crystal & space group & case & theory & calculated band gap [eV] \\
\hline
Zn$_2$SnTe$_2$Se$_2$ & P2 & at p = 6 GPa & TASK & 0.40 \\